First-principles data

Q: What does DFT-PBE give for the barium tantalum oxide BaTa<sub>2</sub>O<sub>6</sub> (P-62c)?
A: The density ρ is 6.75 g/cm³, the decomposition energy ΔE<sub>d</sub> (compound minus competing phases) is 165 meV atom⁻¹ and the crystal binding energy relative to isolated atoms is 6.95 eV atom⁻¹.
Measurements on BaTa2O6 (hexagonal, P6/mmm) find a density of 7.65 g/cm³ (experimental density).